Compound, Symmetry, Method, Average electron effective mass [m_0]
Mg3Pb5S8, R3m, r²SCAN, 0.77